Simulation summary

GaN:Ca,Si (16.7 and 16.7 cat%, respectively), layered hexagonal structure with the layers fixed flat, stress-free, one quasi-random Ga32Ca8Si8N48 cell; GGA-PBEsol (remark: not checked against measurements); total energy relative to the wurtzite structure: 379.1 meV per formula unit
vacancy-compensated Ti-doped zinc-blende Al0.67Sc0.33N (Ti on 12.5% and vacancies on 4.17% of cation sites), stress-free, one quasi-random Al24Sc16Ti6N48 cell; HSE06 on r²SCAN+rVV10 geometries (remark: not checked against measurements); total energy relative to the wurtzite structure: 151.0 meV per formula unit
Mg/O co-substituted zinc-blende Al0.67Sc0.33N with cation-site Mg and anion-site O fractions of 8.33% and 8.33% respectively, stress-free, one quasi-random Al28Sc16Mg4N44O4 cell; r²SCAN (remark: not checked against measurements); total energy relative to the wurtzite structure: 116.4 meV per formula unit
(Zn, O)-codoped GaN in the layered hexagonal structure (buckling fixed at zero, 8.33% cation and 8.33% anion substitution, respectively), stress-free, one quasi-random Ga44Zn4N44O4 cell; GGA-PBEsol (remark: not checked against measurements); total energy relative to the wurtzite structure: 422.1 meV per formula unit